wurtzite gallium mononitride, chromium-for-gallium substitution, charge 0, spin 3/2, about C1 symmetry, nucleus: Ga with 4 N at 1.94 to 1.95 Å, 3.21 Å from the atom with the most spin by PBEsol on HSE06 geometries -> nuclear quadrupole coupling constant (NQCC) of gallium-69 -2.32 MHz, ∫(ρ↑ − ρ↓) dV over the atom's Voronoi cell 0.018 electrons